Compound, Symmetry, Case, Method, E_strain [meV/atom], Axial stress under uniaxial loading (tensile positive) [GPa]
In3PtPd2Ti3, P-62m, under uniaxial strain of +3.6% in the [0001] direction, PET-OMat-S (machine-learned potential), 1.672, 1.033